{"compound": "SnS-structured monolayer PbSnSeTe with Sn and Se uppermost and Pb and Te lowermost", "system": "uniform switching path, fixed lattice constants", "method": "PBEsol", "remark": "not checked against measurements", "switching energy barrier [meV per 4-atom cell]": 21.59}